DFT results

With DFT-PBE, we obtain for SrPbZrHfO₆ in I-4 (remark: doubtful: it includes the strain energy of another functional's geometry) a formation energy of -2.95 eV/atom. Calculations on PtCu₂ in I4/mmm with DFT-PBEsol yield a formation energy of -0.10 eV/atom. Calculations on TaRuN in P4/nmm with DFT-PBEsol (remark: doubtful: it includes the strain energy of another functional's geometry) yield a formation energy of -0.82 eV/atom. With DFT (LDA), we obtain for Th₄AsP₃Te₄ in I-42m (remark: doubtful: it includes the strain energy of another functional's geometry) a formation energy of -1.17 eV/atom. Calculations on ordered W₀.₆Mo₀.₄ in Fmmm with PET-OMat-S (machine-learned potential) yield a formation energy of 0.00 eV/atom. With DFT (r2SCAN), we obtain for Pt₃Ni₅Si₈ in Pm (remark: doubtful: it includes the strain energy of another functional's geometry) a formation energy of -0.55 eV/atom. With DFT (r2SCAN), we obtain for Hf₆ZrSnO₁₆ in Amm2 a formation energy of -3.60 eV/atom. Calculations on Ag₃O₄ in P2₁/c with DFT-PBE (remark: doubtful) yield a formation energy of -0.02 eV/atom. With DFT (LDA), we obtain for CaFeCoP2 in I-4m2 a formation energy of -0.95 eV/atom. With DFT (LDA), we obtain for Si₄GeC₃ in P3m1 a formation energy of 0.04 eV/atom. With LAK, we obtain for BaCaPd₄As₄ in I4/mmm (remark: doubtful: it includes the strain energy of another functional's geometry) a formation energy of -0.70 eV/atom. Calculations on TaNb₂Sb in Ama2 with DFT-PBE yield a formation energy of -0.22 eV/atom.